Computed values

orthorhombic MnPd₂ (100) surface (Pnma), top layer MnPd, then Pd by r²SCAN -> work function φ 4.33 eV
CrSn2 (Fddd), (001) surface, ending in Sn over Cr by r²SCAN -> work function φ 4.17 eV
tetragonal Ba₆Fe₈S₁₅ (101) surface (I4/m), top layer S, then BaFeS₂ by r²SCAN -> work function φ 3.99 eV
tetragonal La₅Sn₃ (211) surface (I4/mcm), top layer La, then La by r²SCAN -> work function φ 2.71 eV
Heusler Pd2MnAl (Fm-3m), (111) surface, ending in Pd over Al by r²SCAN -> work function φ 4.43 eV
tetragonal Sr₂MgRhO₆ (001) surface (I4/m), top layer Sr₂O₂, then MgRhO₄ by r²SCAN -> work function φ 4.17 eV
cubic TaRu₃ (100) surface (Pm3̄m), top layer 2 Ru, then TaRu by r²SCAN -> work function φ 4.53 eV
hexagonal LaNiZn (101̄0) surface (P6̄2m), top layer a half layer of Zn, then LaNiZn by r²SCAN -> work function φ 3.20 eV
monoclinic La₂Co₂Ga₂C (201̄) surface (C2/m), top layer Ga, then Co by r²SCAN -> work function φ 4.12 eV
tetragonal Ce₅Tl₃ (211) surface (I4/mcm), top layer Ce, then Ce by r²SCAN -> work function φ 2.79 eV
tetragonal CaAu₄Al₈Si (001) surface (P4mm), top layer a half layer of Ca, then Si by r²SCAN -> work function φ 2.97 eV
orthorhombic LaPd (110) surface (Cmcm), top layer La, then Pd by r²SCAN -> work function φ 2.22 eV